Calculated properties

| compound | case | method | remark | result |
|---|---|---|---|---|
| amorphous InGaZnO4 (cooled at 3 K/ps) | O atom (bonded to 3 Ga; 2.60 Å from the defect) at interstitial H (charge -1; as a hydroxyl; nearest metals Ga at 2.4 Å, Ga at 2.5 Å, Zn at 2.5 Å, Ga at 2.8 Å and In at 2.8 Å) | HSE06 on r2SCAN geometries | such values missed their lab check; a learned potential made the glass; the structure isn't a minimum in HSE06; metals trap two of the electrons, and in HSE06 such forms are almost never as stable as charge +1; includes a lasting rearrangement of the glass | ¹⁷O quadrupole coupling constant (C_Q) 4.65 MHz |
| non-crystalline In–Ga–Zn oxide with [In]:[Ga]:[Zn] = 1:1:4 | O atom (bonded to 1 Ga and 3 Zn; 3.25 Å from the defect) at an O vacancy holding one H (charge +1; as H on metal; the missing O was bonded to 1 In, 1 Ga and 2 Zn; nearest metals Ga at 1.9 Å, Zn at 2.0 Å, In at 2.5 Å, Zn at 2.6 Å and Zn at 3.3 Å) | LAK on r2SCAN geometries | such values missed their lab check; a learned potential made the glass | ¹⁷O quadrupole coupling constant (C_Q) 2.21 MHz |
| non-crystalline In–Ga–Zn oxide with [In]:[Ga]:[Zn] = 2:2:1 | O atom (bonded to 2 In and 2 Ga; 3.41 Å from the defect) at interstitial H (charge -1; as a hydroxyl; nearest metals Ga at 2.5 Å, In at 2.7 Å, Ga at 3.2 Å, In at 3.2 Å and Ga at 3.5 Å) | HSE06 on r2SCAN geometries | such values missed their lab check; a learned potential made the glass; it may ionize in a larger cell; metals trap two of the electrons, and in HSE06 such forms are almost never as stable as charge +1; includes a lasting rearrangement of the glass | ¹⁷O quadrupole coupling constant (C_Q) 2.99 MHz |
| non-crystalline In–Ga–Zn oxide with [In]:[Ga]:[Zn] = 10:1:1 | O atom (bonded to 2 In and 1 Zn at 1.91 to 2.04 Å), sample 4, generated by quenching, no defect introduced | LAK on r2SCAN geometries | such values missed their lab check; a learned potential made the glass | ¹⁷O quadrupole coupling constant (C_Q) 4.06 MHz |
| amorphous In-Ga mixed oxide with a molar In-to-Ga ratio of 1:1 | O atom (bonded to 1 In and 2 Ga at 1.91 to 2.15 Å), sample 2, generated by quenching, no defect introduced | r2SCAN with semicore states | such values missed their lab check; a learned potential made the glass | ¹⁷O quadrupole coupling constant (C_Q) 5.86 MHz |
| amorphous In-Ga mixed oxide with a molar In-to-Ga ratio of 1:5 | O atom (bonded to 4 Ga; 2.69 Å from the defect) at interstitial H (charge +1; as a hydroxyl; nearest metals In at 2.4 Å, Ga at 2.5 Å, In at 2.6 Å, Ga at 3.0 Å and Ga at 3.4 Å) | LAK on r2SCAN geometries | such values missed their lab check; a learned potential made the glass | ¹⁷O quadrupole coupling constant (C_Q) -3.15 MHz |
| non-crystalline In–Ga–Zn oxide with [In]:[Ga]:[Zn] = 3:2:1 | O atom (bonded to 2 In and 1 Ga at 1.84 to 2.12 Å), sample 1, generated by quenching, no defect introduced | HSE06 on r2SCAN geometries | such values missed their lab check; a learned potential made the glass | ¹⁷O quadrupole coupling constant (C_Q) 5.55 MHz |
| amorphous In-Zn mixed oxide with a molar In-to-Zn ratio of 1:3 | O atom (bonded to 1 In and 3 Zn at 1.90 to 2.17 Å), sample 4, generated by quenching, no defect introduced | r2SCAN with semicore states | such values missed their lab check; a learned potential made the glass | ¹⁷O quadrupole coupling constant (C_Q) -1.40 MHz |
| non-crystalline In–Ga–Zn oxide with [In]:[Ga]:[Zn] = 2:1:3 | O atom (bonded to 2 In and 2 Ga; 3.50 Å from the defect) at an O vacancy (charge 0; the missing O was bonded to 2 In, 1 Ga and 1 Zn; nearest metals In at 1.9 Å, In at 2.2 Å, Ga at 2.4 Å, Zn at 3.0 Å and Zn at 3.4 Å) | DFT (r2SCAN) | such values missed their lab check; a learned potential made the glass; includes a lasting rearrangement of the glass; the sign means little, as η is near 1 | ¹⁷O quadrupole coupling constant (C_Q) 1.48 MHz; η (EFG) 0.97 |
| non-crystalline In–Ga–Zn oxide with [In]:[Ga]:[Zn] = 1:3:2 | O atom (bonded to 1 In, 1 Ga and 2 Zn; 3.98 Å from the defect) at an O vacancy holding one H (charge +1; as H on metal; the missing O was bonded to 1 In and 2 Ga; nearest metals Ga at 1.9 Å, Ga at 1.9 Å, In at 2.7 Å, Zn at 3.4 Å and In at 3.5 Å) | HSE06 on r2SCAN geometries | such values missed their lab check; a learned potential made the glass | ¹⁷O quadrupole coupling constant (C_Q) -1.36 MHz |